Crystal, Symmetry, Case, Method, Debye characteristic temperature from elastic data [K]
TiSiC₂, R3m, -, PBE, 649.9
lead metaantimonate, R3, -, PBE, 238.3
WPbO₄, Pnna, -, MACE-MPA-0 (machine-learned potential), 253.3
TaNbC2, P-3m1, -, PBE, 578.1
InGa3AlSbAs4, Cm, -, MACE-MPA-0 (machine-learned potential), 261.5
Ti₂N₂O, Cmc2₁, -, PBEsol, 414.6
ScAlB₂N₄, P1, P1 order with 67% unlike pairs, MACE-MPA-0 (machine-learned potential), 628.4
SiGe9, Imm2, -, GFN1-xTB (tight binding), 313.4
TiYTa₂O₈, C2, -, PBEsol, 429.6
MgZnAs₂O₇, C2, C2 order with 33% unlike pairs, SevenNet-0+D3(BJ) (machine-learned potential), 448.6
zinc silicon nitride, P3m1, -, LDA, 690.0
AgCu, P4/mmm, -, PBEsol, 295.1